Calculated properties

- bare Si(100), with buckled dimers (p(2×2)), reaction ZrCl4 → ZrCl3* + Cl* (dissociative adsorption), 1.18 nm² cell: r2SCAN+rVV10 (remark: this method missed its lab check on barriers; a higher saddle may lie on the way; the saddle covers only a later part of the step) activation energy Ea measured from the adsorbed state 0.10 eV, energy of the transition state with respect to the infinitely separated reactants -1.67 eV, Ea (reverse) 0.04 eV, overall kinetic barrier (largest E_later − E_earlier over all pairs of states) 0.10 eV
- hydroxylated low-cristobalite SiO2(101) with 4.9 non-geminal silanols per nm², etch step (*O)3SiF + HF(g) → (*O)2SiF2 + *OH (HF breaking the Si-O back bond), simulation cell with a 1.63 nm² cross-section parallel to the surface: rev-vdW-DF2//r2SCAN+rVV10 (remark: r2SCAN+rVV10 missed its lab check on barriers) Ea from the adsorbed state 1.50 eV, ETS relative to the separated reactants 0.88 eV, Eb,rev 0.64 eV